First-principles data

Sn<sub>2</sub>SeS (Pm, no. 6) (1/1 SL) was studied in r2SCAN+rVV10, where its mean distance from S to its 5 nearest neighbours equals 2.949 Å and its mean distance from Se to its 5 nearest neighbours equals 2.957 Å.